Calculated properties

Task: estimate the AM05 result for cubic Ru3Ir (Pm-3m).
Answer: N(E) within ~0.2 eV of E_F 0.937 states/eV per atom and average v_F 6.272 10⁵ m/s

Q: What does LDA give for trigonal Mo2W2TiC5 (P3m1)?
A: The N(E) within ~0.2 eV of E_F is 0.475 states/eV per atom and the largest atomic spin magnetic moment is 0.001 μB.

Task: estimate the AM05 result for orthorhombic ordered Mg1.5Zn0.5Ag (Cmmm).
Answer: N(E) within ~0.2 eV of E_F 0.279 states/eV per atom

Task: estimate the PBEsol result for tetragonal ScGeSb (P4/nmm).
Answer: N(E) within ~0.2 eV of E_F 0.638 states/eV per atom, polycrystalline shear modulus in the Voigt-Reuss-Hill approximation 57.71 GPa, modulus of elasticity (Hill average) 140.6 GPa, elastic stiffness c11 149.9 GPa, elastic stiffness c12 49.90 GPa and elastic stiffness c13 52.03 GPa

Q: What does TM give for rhombohedral NiLuF6 (R-3) (lattice fixed to that of LuRhF6)?
A: The N(E) within ~0.2 eV of E_F is 0.456 states/eV per atom, the spin polarization near the Fermi level is 100 % and the largest atomic spin magnetic moment is 0.929 μB.

Task: estimate the AM05 result for LaSc4 (I4/mmm) (+2.4% uniaxial strain along [001]).
Answer: N(E) within ~0.2 eV of E_F 1.861 states/eV per atom

Q: What does r2SCAN+rVV10 give for trigonal NbHf2S3Te3 (P3m1)?
A: The N(E) within ~0.2 eV of E_F is 0.465 states/eV per atom, the polycrystalline shear modulus in the Voigt-Reuss-Hill approximation is 22.41 GPa, the modulus of elasticity (Hill average) is 54.78 GPa, the elastic stiffness c11 is 102.2 GPa, the elastic stiffness c12 is 21.54 GPa and the elastic stiffness c13 is 10.48 GPa.

Task: estimate the mBEEF result for tetragonal InAu5Ge (P4/mmm).
Answer: N(E) within ~0.2 eV of E_F 0.324 states/eV per atom

Task: estimate the HSE06 result for rhombohedral ZnCuPtSr (R3m).
Answer: N(E) within ~0.2 eV of E_F 0.349 states/eV per atom and average v_F 7.057 10⁵ m/s

Q: What does LDA give for InGeSb2 (R-3m)?
A: The N(E) within ~0.2 eV of E_F is 0.533 states/eV per atom and the average v_F is 9.755 10⁵ m/s.

Q: What does LAK give for cubic NiAgP (F-43m)?
A: The N(E) within ~0.2 eV of E_F is 0.694 states/eV per atom and the average v_F is 5.707 10⁵ m/s.

Task: estimate the r2SCAN result for LaInSi2 (P-3m1) (-1.5% biaxial strain in the (11-20) plane).
Answer: N(E) within ~0.2 eV of E_F 0.277 states/eV per atom, strain-induced change in total energy 4.140 meV per atom and average in-plane stress (σ_xx + σ_yy)/2 (tensile > 0) -1.882 GPa

Task: estimate the HSE12s+SOC result for tetragonal CuAuSrSi2 (I-4m2).
Answer: N(E) within ~0.2 eV of E_F 0.268 states/eV per atom

Task: estimate the SCAN+rVV10 result for monoclinic WSnS2Se2 (Cm).
Answer: N(E) within ~0.2 eV of E_F 0.312 states/eV per atom

Q: What does PBEsol give for hexagonal BiIn2Ni3 (P-6m2) (remark: doubtful)?
A: The N(E) within ~0.2 eV of E_F is 0.435 states/eV per atom.

Q: What does HSE06 give for rhombohedral AuNa2F (R-3m)?
A: The N(E) within ~0.2 eV of E_F is 0.142 states/eV per atom.